Simulation summary

[HSE12+SOC] ZrRhCuIn, (110)-oriented film, approximately 9 Å thick: work function Φ = 3.98 eV
[SCAN] MnPdP (P31m), neutral P vacancy (9-fold site), 27-atom cell: electronic DOS in a window of about ±0.4 eV centered on the Fermi energy = 0.520 states/eV per atom, spin polarization near E_F = -11.19 %, total spin magnetic moment of the cell = 28.95 μ_B, largest on-site spin moment = 3.407 μ_B
[PBEsol] Ba2Au3Ga4Ge (C222), Cd substituting for Ga (site 2 of 3), 1 in 12: electronic DOS in a window of about ±0.4 eV centered on the Fermi energy = 0.492 states/eV per atom
[HSE06] MgCuIn4 (No. 140), silver replacing copper (AgCu), site fraction 1/4 (remark: doubtful: it includes the strain energy of another functional's geometry): substitution energy E_sub = -0.12 eV
[PET-OMAD-S (machine-learned potential)] CsSnSbBr6 (P312), (11-20) surface, 3.7 Å film: surface energy per unit area = 0.15 J m-2
[optB88-vdW] Hf3Se4Te2 (No. 12), 2D form, 1 ML: computed direct gap E_g,dir = 0.419 eV
[PBEsol] Sr2BiSbO6 (No. 146) (remark: doubtful): reciprocal of the direction-averaged inverse hole effective mass = 3.528 m_e
[HISS] GeO2, (001)-oriented film, approximately 10 Å thick: computed energy gap = 5.40 eV
[EAM (force field)] Fe4Pt2Pd2Ni (No. 12) (remark: doubtful: it relaxed to a cell whose proportions differ from the given one's by over 8%; without LO-TO splitting): highest-frequency Γ mode without LO–TO splitting = 246 cm^-1
[r²SCAN+rVV10] alpha-TcCl3, ruthenium replacing technetium (RuTc), site fraction 1/6 (remark: doubtful: the cells may be in different spin or electronic states, so their differences needn't come from the stated change): largest on-site spin moment = 0.991 μ_B
[HSE06] RaF2 (Fm-3m), (110) surface, 9.0 Å film: E_vac − E_VBM = 7.60 eV
[HSE06] Ga2Al4As3Sb3 (No. 6), neutral arsenic vacancy defect (VAs) (site 2 of 3), 24-atom simulation cell: computed energy gap between occupied and unoccupied states = 0.000 eV